N vacancy with added F near the interface of Si3N4 on the polar faces of Al0.25Ga0.75N, 1.4 Å into the Al0.25Ga0.75N from interface 1, the metal face, (0001), of Al0.25Ga0.75N against Si3N4 by HISS (remark: one site in one model; not checked against measurements) → binding energy (positive if bound) relative to a free F atom (charge +2 before and after) 6.47 eV, binding energy (positive if bound) relative to a free F atom (charge +1 before and after) 3.82 eV, binding energy (positive if bound) relative to a free F atom (charge 0 before and after) 4.67 eV, binding energy (positive if bound) relative to a free F atom (Fermi level at the VBM of Al0.25Ga0.75N) 5.30 eV, binding energy (positive if bound) relative to a free F atom (Fermi level at mid-gap of Al0.25Ga0.75N) 5.16 eV, binding energy (positive if bound) relative to a free F atom (Fermi level at the CBM of Al0.25Ga0.75N) 4.09 eV
O vacancy with added F near the interface of SiO2 on the polar faces of 4H-SiC (model 3), 0.8 Å into the amorphous SiO2 from interface 1, the Si face, (0001), of 4H-SiC against SiO2 by DFT-r2SCAN (remark: one site in one model; the carrier is trapped on other atoms nearby; the passivant doesn't stay bonded at the defect; not checked against measurements) → binding energy (positive if bound) relative to a free F atom (charge -1 before and after) 5.73 eV
V_O + F near the interface of a-HfO2 on a-SiO2, 2.0 Å into the amorphous HfO2 from interface 1 by DFT-HSE06 (remark: one site in one model; the defect moves or rebonds away from this site; a lower structure may be missing; not checked against measurements) → binding energy (positive if bound) relative to a free F atom (Fermi level at the VBM of amorphous HfO2) 2.68 eV, binding energy (positive if bound) relative to a free F atom (Fermi level at mid-gap of amorphous HfO2) 5.46 eV
near-interface O vacancy with incorporated F in the Al2O3/Ge(001) stack, 0.4 Å into the amorphous Al2O3 from interface 1, the upper (001) face of Ge against Al2O3 by HISS (remark: one site in one model; includes a wider rearrangement of the stack; not checked against measurements) → binding energy (positive if bound) relative to a free F atom (charge 0 before and after) 4.02 eV, binding energy (positive if bound) relative to a free F atom (Fermi level at the VBM of Ge) 4.68 eV, binding energy (positive if bound) relative to a free F atom (Fermi level at mid-gap of Ge) 4.21 eV